Calculated properties

gamma-CuBr (F-43m), r²SCAN-relaxed geometry
functional: r2SCAN with independent particles and G0W0's gap, at 589 nm
optical index n: 2.19
birefringence magnitude: 0.000
measured: refractive index = 2.09 (at 656 nm)